First-principles data

Compound & System & Method & Remark & Quadrupole coupling C_Q of ¹¹⁵In [MHz] & Field-gradient asymmetry η \\
\hline
amorphous InGaZnO4 (cooled at 3 K/ps) & In atom (with a share of the trapped electrons; neighbours O at 2.27, 2.30, 2.35, 2.44 and 2.51 Å; H at 2.03 Å; nearest metal Ga at 2.73 Å; 1.74 Å from the defect) at an O vacancy holding one H (charge -1; as H on metal; the missing O was bonded to 2 In and 1 Ga; nearest metals Ga at 1.7 Å, In at 1.8 Å, In at 2.2 Å, Ga at 3.3 Å and Zn at 3.5 Å) & HSE06 on r2SCAN geometries & such values missed their lab check, which had only other elements; a learned potential made the glass; it may ionize in a larger cell; metals trap two of the electrons, and in HSE06 such forms are almost never as stable as charge +1 & -259 & 0.82 \\